The substitutional Ru-S pair (both on Cu sites) in Cu (Fm3̄m) (108-site supercell) was studied in PBEsol on rescaled r2SCAN geometries (remark: not checked against measurements; only an order of magnitude, with no vibrational entropy), where its log10 of the equilibrium association constant K = [XY]/([X][Y]) in dilute solution at 100 °C (pair and free-solute concentrations per host atom) equals 4.0 and its log10 of the equilibrium association constant K = [XY]/([X][Y]) in dilute solution at 400 °C (pair and free-solute concentrations per host atom) equals 2.8.
Within PBEsol on rescaled r2SCAN geometries, the C-N pair (interstitial C and interstitial N) in Ir (Fm-3m) (108-site supercell) (remark: not checked against measurements; may not be converged with the cell's size; only an order of magnitude, with no vibrational entropy) is found to have a log10 of the equilibrium association constant K = [XY]/([X][Y]) in dilute solution at 100 °C (pair and free-solute concentrations per host atom) of 1.7 and a log10 of the equilibrium association constant K = [XY]/([X][Y]) in dilute solution at 400 °C (pair and free-solute concentrations per host atom) of 1.4.
The Mn_Al-N_i pair in Al (Fm3̄m) (108-site supercell) was studied in DFT (r2SCAN) (remark: not checked against measurements; may not be converged with the k-mesh; only an order of magnitude, with no vibrational entropy), where its log10 of the equilibrium association constant K = [XY]/([X][Y]) in dilute solution at 100 °C (pair and free-solute concentrations per host atom) equals 1.8 and its log10 of the equilibrium association constant K = [XY]/([X][Y]) in dilute solution at 400 °C (pair and free-solute concentrations per host atom) equals 1.5.
Within RPBE on rescaled r2SCAN geometries, the Ti_Al-O_i pair in Al₂Cu (I4/mcm) (θ phase structure, 96-site supercell) (remark: not checked against measurements; the interaction reaches far, so further shells and periodic images may matter; only an order of magnitude, with no vibrational entropy) is found to have a log10 of the equilibrium association constant K = [XY]/([X][Y]) in dilute solution at 100 °C (pair and free-solute concentrations per host atom) of 2.1 and a log10 of the equilibrium association constant K = [XY]/([X][Y]) in dilute solution at 400 °C (pair and free-solute concentrations per host atom) of 1.6.
The interstitial-interstitial N–O complex in Rh (Fm3̄m) (108-site supercell) was studied in RPBE on rescaled r2SCAN geometries (remark: not checked against measurements; only an order of magnitude, with no vibrational entropy), where its log10 of the equilibrium association constant K = [XY]/([X][Y]) in dilute solution at 100 °C (pair and free-solute concentrations per host atom) equals 3.0 and its log10 of the equilibrium association constant K = [XY]/([X][Y]) in dilute solution at 400 °C (pair and free-solute concentrations per host atom) equals 2.0.
The C_i–C_i defect pair in Mo (Im3̄m) (108-site supercell) was studied in RPBE on rescaled r2SCAN geometries (remark: not checked against measurements; the interaction reaches far, so further shells and periodic images may matter; only an order of magnitude, with no vibrational entropy), where its log10 of the equilibrium association constant K = [XY]/([X][Y]) in dilute solution at 100 °C (pair and free-solute concentrations per host atom) equals 4.7 and its log10 of the equilibrium association constant K = [XY]/([X][Y]) in dilute solution at 400 °C (pair and free-solute concentrations per host atom) equals 2.8.
Within DFT (r2SCAN), the defect complex of Ti_Al with off-centre C_Ni in AlNi (Pm3̄m) (CsCl type structure, 108-site supercell) (remark: not checked against measurements; the lone C has another site of nearly the same energy; may include binding to the vacancy beside C; only an order of magnitude, with no vibrational entropy) is found to have a log10 of the equilibrium association constant K = [XY]/([X][Y]) in dilute solution at 100 °C (pair and free-solute concentrations per host atom) of 13.0 and a log10 of the equilibrium association constant K = [XY]/([X][Y]) in dilute solution at 400 °C (pair and free-solute concentrations per host atom) of 7.6.